Formula, System, Theory, Remark, ¹⁷O quadrupolar coupling constant C_Q [MHz]
amorphous InGaZnO4 of low density (5.53 g/cm³), "O atom (bonded to 2 In and 2 Ga; 2.59 Å from the defect) at an O vacancy holding two H (charge 0; as two H on metals; the missing O was bonded to 2 In and 1 Zn; nearest metals In at 2.0 Å, Zn at 2.1 Å, In at 2.1 Å, Zn at 3.6 Å and Zn at 3.6 Å)", HSE06 on r²SCAN geometries, such values missed their lab check; a learned potential made the glass, -2.78